When an F atom (bonded to C; one of 6 alike) of intact adsorbed hexafluoroacetylacetone (enol) on Al2O3 (amorphous, 7.2 surface F per nm²) (coverage 0.90 per nm²) is calculated with HSE06 ΔSCF on r²SCAN+rVV10 geometries (remark: its lab check passed, but had no case like this; one small patch, and a learned potential made the glass; the surface is metastable, as it has a lower form), the F 1s core-level binding energy (CLBE, from the surface's pre-adsorption vacuum level, aligned to one measured peak) is 694.77 eV.

We ran HSE06 ΔSCF on r²SCAN+rVV10 geometries on a surface F atom (bonded to Si, and to Al of the adsorbate; 0.1 Å above the adsorbate-free surface's top heavy atom) beside intact adsorbed AlMe2Cl on fluorine-passivated Si(100)-2×1 surface with a single F on every dimer atom (coverage 0.85 per nm²) (remark: its lab check passed, but had no case like this; at best metastable, as a reacted form is lower) and found that its F 1s core-level binding energy (CLBE, from the surface's pre-adsorption vacuum level, aligned to one measured peak) is 692.99 eV.

When an F atom (in F4S; bonded to S; F-S 1.63 Å) of reacted SF6 (split into F4S (on La) and 2 × F (on La)) on pristine hexagonal La2O3(0001) (coverage 0.83 per nm²) is calculated with PBEsol ΔSCF on r²SCAN+rVV10 geometries (remark: its lab check passed, but had no case like this; other products may be lower; a little less sure, as it converged slowly), the F 1s core-level binding energy (CLBE, from the surface's pre-adsorption vacuum level, aligned to one measured peak) is 691.62 eV.

When a surface F atom (bonded to Hf, and to Hf of the adsorbate; 0.4 Å above the adsorbate-free surface's top heavy atom) beside intact adsorbed Hf(NEtMe)4 on fluorinated m-HfO2(-111) at a coverage of 18.3 F atoms nm⁻² (coverage 0.76 per nm²) is calculated with PBEsol ΔSCF on r²SCAN+rVV10 geometries (remark: its lab check passed, but had no case like this; the surface is metastable, as it has a lower form; a bond of the surface opens), the F 1s core-level binding energy (CLBE, from the surface's pre-adsorption vacuum level, aligned to one measured peak) is 691.86 eV.